Simulation summary

LAK on r2SCAN geometries run on amorphous In-Ga-Zn-O (In:Ga:Zn = 1:1:2), Zn atom (bonded to 4 O; 3.82 Å from the defect) at an O vacancy holding two H (charge +2; as one H on metal and a hydroxyl; the missing O was bonded to 2 In and 2 Zn; nearest metals Zn at 1.9 Å, In at 2.2 Å, In at 2.5 Å, Zn at 2.6 Å and Ga at 3.3 Å) (remark: such values missed their lab check; a learned potential made the glass) finished: QCC C_Q for Zn-67 = 17.6 MHz
DFT (r2SCAN) run on MgO, vacancy–hydrogen defect pair (V(O)–Hᵢ), charge +1, atom: O with 6 Mg at 2.08 to 2.14 Å, 2.9 Å from the defect (remark: the H fills the vacancy) finished: QTAIM atomic charge of O in the ground state = -1.67 e, Δq_Bader(O) relative to the pristine bulk = 0.00 e
BEEF-vdW on rev-vdW-DF2 geometries run on uncovered (110) surface of GeO₂ with the rutile structure, ordered monolayer of the thiol C6H6S (R-SH → RS* + H*, R = phenyl, H* on a surface anion) (remark: not checked against measurements; sensitive to the slab's thickness; a small difference, which magnifies errors; at one density or more, not every molecule is bonded to the surface; at one density or more, protons moved, so the layer isn't quite the equation's product) finished: differential reaction energy per molecule from 3.74 to 4.20 molecules/nm² (negative = favorable) = -2.7 eV
LAK on r2SCAN geometries run on amorphous In-Ga-Zn-O (In:Ga:Zn = 2:1:2), O atom (bonded to 2 In, 1 Ga and 1 Zn; 3.40 Å from the defect) at interstitial H (charge -1; as a hydroxyl; nearest metals In at 2.6 Å, Zn at 2.6 Å, Zn at 2.6 Å, In at 2.7 Å and In at 2.8 Å) (remark: such values missed their lab check; a learned potential made the glass; it may ionize in a larger cell; metals trap two of the electrons, and in HSE06 such forms are almost never as stable as charge +1) finished: C_Q(¹⁷O) = 1.43 MHz
transition-state theory on r2SCAN+rVV10 run on clean Ge(111)-(2×2) with adatoms, reaction H2Se(g) → SeH* + H* (dissociative adsorption; SeH goes to the Ge adatom and H to the Ge rest atom) at an adatom and the nearest rest atom (bare Ge and bare Ge), lateral cell area of 1.66 nm² (remark: this method missed its lab check on barriers) finished: log10 of the reaction rate per free site in s⁻¹ from the gas at 1 Torr and 300 °C = 4.0, log10 of the reaction rate per free site in s⁻¹ from the gas at 1 Torr and 400 °C = 3.7, log10 of the reaction rate per free site in s⁻¹ from the gas at 1 Torr and 500 °C = 3.5
DFT-PBEsol run on Mn-for-Ru substitution at the CSL interface of RuAl(110) and TiN(111) (N-terminated), 1.64 nm² of interface per solute atom, surface cell ratio 13:21, relative rotation 11.3°, residual TiN strain 1.7% / -1.2% (remark: the same calculation in r2SCAN missed its lab check; an idealized interface, with no sites tried inside the TiN) finished: solute-induced change in the work of separation per solute atom in the Rice-Wang model, solute on the TiN side after fracture (negative = embrittling) = -0.34 eV
ωB97X-D3(BJ) run on reaction of GeCl₄ with H₂O₂ to form GeCl₃OOH and HCl in the gas phase finished: Ge–Cl bond distance (reacting bond, first reactant) = 2.11 Å, Mayer bond index for the Ge-Cl bond that reacts in the first reactant = 1.12, Hirshfeld partial charge on the Ge atom of the first reactant = 0.42 e, length of the hydrogen–oxygen bond that reacts in the second reactant = 0.97 Å, Mayer bond order in reactant 2 of the H–O bond involved in the reaction = 0.98
LAK on r2SCAN geometries run on low-density a-InGaZnO₄ model with ρ = 4.75 g·cm⁻³, Zn atom (neighbours O at 1.94, 1.97 and 2.10 Å; nearest metal Ga at 2.76 Å; 4.22 Å from the defect) at an O vacancy holding one H (charge 0; as H on metal; the missing O was bonded to 3 In; nearest metals In at 2.2 Å, In at 2.3 Å, In at 2.4 Å, Zn at 3.2 Å and In at 3.7 Å) (remark: not checked against measurements; a learned potential made the glass; it may ionize in a larger cell; the isotropic part lacks core polarization; this form is never the stable one in HSE06) finished: contact hyperfine coupling to the Zn-67 nucleus = 502 MHz, smallest-magnitude principal value of the ⁶⁷Zn hyperfine tensor = 489 MHz, ⁶⁷Zn hyperfine tensor eigenvalue of second-largest magnitude = 491 MHz, principal value of A(⁶⁷Zn) with the largest magnitude = 524 MHz
r2SCAN molecular dynamics run on β-Si₃N₄(0001) (6.0 NH₂, 6.0 NH per nm²) after NH₂ → Cl exchange at 4.0 per nm², one impact of a neutral 25 eV Ar atom, normally incident, aimed 1.45 Å from Cl at height 0.3 Å and 1.65 Å from H at depth 0.8 Å, substrate temperature 0 K, depths relative to the highest substrate atom, negative above it (remark: one trajectory, not a mean) finished: potential energy change at 1.2 fs = -0.01 eV, potential energy change at 7.1 fs = 0.08 eV, potential energy change at 13 fs = 0.78 eV, potential energy change at 19 fs = 3.47 eV, potential energy change at 26.7 fs = 5.69 eV, potential energy change at 33.9 fs = 4.94 eV
hybrid DFT (HSE06) run on Si vacancy near the SiO₂/4H-SiC interface, with SiO₂ on both polar faces, 0.7 Å into the 4H-SiC from its (0001) silicon-face interface with SiO₂ (interface 1) (remark: one site in one model; a metastable level; the defect moves or rebonds away from this site; includes a wider rearrangement of the stack; its rebonding leaves an atom further out short of a bond; a broken-symmetry spin state; this method missed its lab check) finished: 0/-1 trap level above the valence band edge of 4H-SiC = 2.51 eV
DFT (r2SCAN) run on amorphous In-Ga oxide (In:Ga = 1:2), O atom (bonded to 3 Ga; 3.24 Å from the defect) at an O vacancy with one H 3.6 Å away (charge -1; as H on metal; the missing O was bonded to 1 In and 2 Ga; the metals nearest to the vacant site are In at 1.5 Å, Ga at 1.7 Å, In at 2.5 Å, Ga at 3.0 Å and Ga at 3.3 Å) (remark: such values missed their lab check; a learned potential made the glass; metals trap two of the electrons, and in HSE06 such forms are almost never as stable as charge +1) finished: C_Q(¹⁷O) = 6.17 MHz, electric field gradient asymmetry parameter = 0.77
r2SCAN on HSE06 geometries run on monoclinic ZrO₂ (#14), cobalt on the zirconium site (Co(Zr)), charge -1, spin 2, about C1 symmetry, nucleus: O with 1 Co at 2.11 Å and 3 Zr at 2.15 to 2.27 Å, 2.11 Å from the atom with the most spin finished: e²qQ/h for ¹⁷O = -1.66 MHz, N↑ − N↓ in the atom's Voronoi cell = 0.113 electrons
LAK on r2SCAN geometries run on amorphous Ga-Zn oxide (Ga:Zn = 1:1), Ga atom (bonded to 4 O; 2.44 Å from the defect) at an O vacancy (charge +2; the missing O was bonded to 2 Ga and 1 Zn; nearest metals Ga at 2.0 Å, Ga at 2.4 Å, Zn at 2.7 Å, Ga at 3.5 Å and Ga at 3.7 Å) (remark: such values missed their lab check; a learned potential made the glass) finished: ⁷¹Ga C_Q = -12.2 MHz
harmonic transition-state theory on rev-vdW-DF2 run on dissociation of adsorbed SiH₂I₂ into adsorbed SiH₂I and I on Cl-covered, Si-terminated tetragonal WSi₂(112) (8.0 Cl nm⁻²), lateral cell area: 1.24 nm² (remark: this method missed its lab check on clean surfaces' barriers; the layer has a lower arrangement that the search missed; the surface itself rearranges; counts from the reactant's rearranged layer; the top may be too high, as its layer is in a higher form than the reactant's; may include a further rebuilding of the surface; no saddle, and the path may rise further) finished: log10 of the reactive uptake coefficient at 300 °C, excluding site blocking by the layer = -23.2
DFT (r2SCAN) run on Na-doped CdTe (F-43m, 4.5×10²⁰ cm⁻³, 3.12% of Cd sites substituted), periodic impurity array (q = 0), undoped r2SCAN+rVV10 latt. params., w/o SOC (remark: not checked against measurements) finished: hole Fermi energy measured down from the top of the valence band = 0.117 eV, E_C − E_F = 1.377 eV
rev-vdW-DF2 run on reaction Al(N(CH3)2)(iPr-amd)* → Al(N(CH3)2)* + iPr-amd* on Al/Cu-terminated θ-CuAl2(101), iPr-amd: N,N'-diisopropylacetamidinate (remark: the saddle has no imaginary mode on a rigid slab; the surface itself rearranges; the barrier may be too low, as DFT didn't follow the whole path; DFT didn't follow the whole path) finished: aluminum-nitrogen distance in the activated complex (bond being broken) = 2.88 Å, total net Bader charge of the adsorbed species in the TS geometry = -0.77 e, zero-point energy contribution to the forward activation barrier = -0.05 eV